DFT (PBEsol) gives a two-dimensional crystal of Mo2SSe2Te (remark: doubtful) an electron affinity of 4.0 eV. DFT (PBEsol) gives Ga3PAs2 (space group C2) a calculated band-gap energy of 0.9 eV. DFT (r2SCAN) gives a neutral Si-on-Co antisite in LaIrCoSi2 (space group I-4m2) (25-atom cell) a density of states within about 0.4 eV of the Fermi energy of 0.479 states/eV per atom. DFT (PBEsol) gives Rb2MgClBr3 (space group Immm) a CBM effective mass of 0.35 m_e. rev-vdW-DF2 gives the ZrTi4Ir(100) surface (space group C2/m) (16.1 Å film) a calculated band-gap energy of 0.0 eV. hybrid DFT (HSE06) gives the (100) surface of CaNi2SiAs (space group I4mm) (7.9 Å film) a workfunction of 4.2 eV. r²SCAN+SOC gives HfZr3N4 (space group P4/mmm) a calculated band-gap energy of 0.0 eV. DFT (r2SCAN) predicts that the (010) surface of In5Ge (space group Cmmm) (8.2 Å film) has a workfunction of 4.0 eV. DFT (r2SCAN) gives K6AsBi (space group P-6m2) a calculated lowest direct bandgap of 0.483 eV. rev-vdW-DF2 predicts that IrGeSe (space group P21) has a CBM effective mass of 1.19 m_e. optB88-vdW gives the (11-20) surface of CoPt3 (space group R-3m) (6.8 Å film) (remark: doubtful: it includes the strain energy of another functional's geometry) a surface formation energy of 2.3 J m⁻². PET-MAD-S 1.6 (machine-learned potential) gives the Cs2PbSbH(010) surface (space group P21/m) (9.3 Å film) a surface formation energy of 0.3 J m⁻².